Computed values

[DFT-PBEsol] SrW4O12 [Im-3m], neutral C interstitial, 34-atom cell, from the pure elements (remark: doubtful: the cell's symmetry or starting geometry may have kept it from a lower structure): defect formation energy = 9.02 eV